Calculations on Ti5NbTe8 (space group Pm) with DFT (PBEsol) yield a mean atomic volume of 22.9 Å3/atom.